First-principles data

1. Ta2V2WMn in P4mm: DFT-PBEsol heat of formation -0.09 eV per atom
2. Hg4SSe3 in Cm: WC calculated Eg 0.00 eV
3. AlZr2Au3 in P4/mmm: DFT-PBEsol average volume per atom 17.8 Å3/atom
4. Cs2CdS2 in Ibam, biaxial ε∥ = -1.6%, (010) plane: DFT (r2SCAN) longest Cs bond length in the first coordination shell 4.105 angstrom, (010) out-of-plane strain 1.285 %
5. stannite-type Cu2HgSiTe4: PET-OMAD-S (machine-learned potential) bulk modulus K 54 GPa
6. InSnSb in F-43m: DFT-PBEsol average volume per atom 31.2 Å3/atom
7. Cs2P2S5O in Imm2: PBEsol+D3(BJ) (remark: doubtful) conduction-band effective mass 0.60 m_0
8. LaNi2Si2 in I4/mmm: LDA+U average volume per atom 15.6 Å3/atom
9. KCuCdS2 in Cmme: DFT (r2SCAN) conduction-band effective mass 0.43 m_0
10. Sc2P in P4/nmm: optB86b-vdW heat of formation -1.11 eV per atom
11. HfRuNiSi2 in I-4m2: HSE12 lowest zone-center optical phonon frequency (negative if imaginary) 118.5 cm^-1
12. B3N2As in I-4m2: DFT (r2SCAN) average volume per atom 8.2 Å3/atom
13. Rb2NaInI4 in P2/m: PET-OMat-S (machine-learned potential) heat of formation -1.28 eV per atom
14. ordered Cd0.5Zn0.5Te in R3m: DFT (r2SCAN) heat of formation -0.54 eV per atom
15. AuAlS2 in R-3m: WC heat of formation -0.74 eV per atom
16. trirutile ZnTa2O6, -1.5% uniaxial deformation along [001]: DFT-PBEsol (remark: without LO-TO splitting) highest optical phonon frequency at Γ 876 cm^-1